Simulation summary

According to PET-OMAD-S+D3(BJ) (machine-learned potential), tetragonal SiS2 in I-42d has a mean lattice thermal conductivity at 300 K of 9.195 W/(m K), a lattice thermal conductivity across the c axis at 300 K of 7.969 W/(m K), a lattice thermal conductivity along the c axis at 300 K of 11.65 W/(m K) and a mean lattice thermal conductivity at 300 K with a single isotope of each element of 9.343 W/(m K). At the DFT (PBEsol) level, CaPtGaAl2 in I4mm (remark: without LO-TO splitting) shows a highest zone-center phonon of 321 cm⁻¹. According to hybrid DFT (HSE06), CsRb3C4N4 in Fmm2 has a calculated band gap of 6.8 eV. According to DFT (r2SCAN), SnSi₇Ge₂ in Cm has a density of 3.495 g/cm³, a mean distance to the nearest neighbour of 2.382 Å, a lattice constant a of 20.56 Å, a lattice constant b of 3.952 Å, a lattice constant c of 5.598 Å and a β of the conventional cell of 105.8 °. At the DFT (PBEsol) level, Sr₂PCl in R3̄m shows a lowest optical phonon at the zone centre (negative if imaginary) of 92.39 cm⁻¹, a mean electronic relative permittivity of 5.587, a mean lattice thermal conductivity at 300 K of 2.000 W/(m K), a lattice thermal conductivity across the c axis at 300 K of 2.435 W/(m K), a lattice thermal conductivity along the c axis at 300 K of 1.130 W/(m K) and a mean lattice thermal conductivity at 300 K with a single isotope of each element of 2.012 W/(m K). At the DFT (r2SCAN) level, NiSn₂ in Fm3̄m shows a lowest optical phonon at the zone centre (negative if imaginary) of 146.7 cm⁻¹. At the hybrid DFT (HSE06) level, HfSi in Cmcm (remark: doubtful: it includes the strain energy of another functional's geometry) shows a formation energy of -0.9 eV per atom. Experiment gives HfSi (Pnma) a formation enthalpy of -142 kJ/mol (298 K). At the PBEsol+DMFT level, CaRhAg in Imma shows a calculated band gap of 0.0 eV. According to DFT (r2SCAN), Cs₄AgI₃ in Cmmm has a lowest optical phonon at the zone centre (negative if imaginary) of 18.51 cm⁻¹, a mean electronic relative permittivity of 2.977 and a long-wavelength refractive index (mean over directions) of 1.726. According to DFT (PBEsol), TaPt₂Cu in Pmmm has a lowest optical phonon at the zone centre (negative if imaginary) of 102.6 cm⁻¹. According to OFR2, BaAuZn₂ in R3̄m (remark: doubtful: it includes the strain energy of another functional's geometry) has a formation energy of -0.4 eV per atom. According to hybrid DFT (HSE06), LaRhPoO₆ in P312 has a calculated smallest direct gap of 2.429 eV. At the DFT (PBEsol) level, Cs₆OSe₂ in P3̄m1 shows a mean electronic relative permittivity of 4.552, a long-wavelength refractive index (mean over directions) of 2.134 and a birefringence (extraordinary less ordinary index) of 0.017. According to DFT (r2SCAN), HfWTi₂C₄ in R3m (lattice fixed to that of TaWTi₂C₄) has a density of states within about 0.2 eV of the Fermi level of 0.225 states/eV per atom. According to DFT (r2SCAN), Ga₃AlNSb₃ in Pm has a mean distance from Sb to its 4 nearest neighbours of 2.639 Å. At the vdW-DF-cx level, YSH in P6₃/mmc shows a calculated smallest direct gap of 1.929 eV. At the vdW-DF2 level, CoPt₃O₆ in Cmmm (remark: not the ground state) shows a largest spin moment on one atom of 2.589 μB. According to DFT (r2SCAN), Ta₃Nb₃As₃Sb₂P in C2 (at a pressure of 2 GPa) (remark: without LO-TO splitting) has a highest zone-center phonon of 355 cm⁻¹. At the hybrid DFT (HSE06) level, chalcopyrite zinc tin arsenide in I4̄2d ([001] axis strained uniaxially by -1.6%) shows a calculated band gap of 0.6 eV. As measured, unstrained ZnSnAs2 (chalcopyrite, I-42d) has a band gap of 0.73 eV (300 K). At the SevenNet-l3i5 (machine-learned potential) level, Cd₃Zn₂Se₄Te in Imm2 shows a bulk modulus of 46 GPa. At the DFT (PBEsol) level, SrHfCu₄Al₂ in P6̄m2 shows a calculated band gap of 0.0 eV. At the DFT (PBEsol) level, Hf₂C in P3̄m1 shows a volume of 16 Å³ per atom. According to vdW-DF-cx, K₃H₂F in P3̄m1 has a bulk modulus of 18 GPa. According to r²SCAN+D3(BJ), CaAuAgSiGe in C2221 has a volume of 19 Å³ per atom. At the PET-OMAD-S (machine-learned potential) level, yttrium orthovanadate in P4/nbm shows an elastic Debye temperature of 480.8 K. According to DFT (PBEsol), CuZn₂Al in Pmm2 has a Poisson's ratio (Hill average) of 0.358, a longitudinal speed of sound in a polycrystal of 4.772 km/s, a transverse speed of sound in a polycrystal of 2.247 km/s and an elastic Debye temperature of 316.3 K. According to hybrid DFT (HSE06), Zn₂Ge₂P₃Sb in C2 has a calculated smallest direct gap of 1.447 eV and a hole mass (harmonic mean over directions) of 0.187 m_e. At the mBEEF level, Sr₂TaNbF₁₄ in Pm (ε_biax = +1.5% in the (001) plane) shows a calculated band gap of 5.4 eV. According to LAK, iron thiogallate in P4̄2m (lattice fixed to that of FeGa₂Se₄) has a magnetic moment of 0.6 μB per atom. According to DFT (PBEsol), MoZn₂Al in P4/mmm (under +3% shear between [100] and [001]) has a lowest optical phonon at the zone centre (negative if imaginary) of 167.9 cm⁻¹. According to PET-MAD-S 1.6 (machine-learned potential), BaSr5SPo3Te2 in Cm has a lowest optical phonon at the zone centre (negative if imaginary) of 37.90 cm⁻¹. According to DFT (PBEsol), Mg3InGe8 in R-3m has a formation energy of 0.0 eV per atom.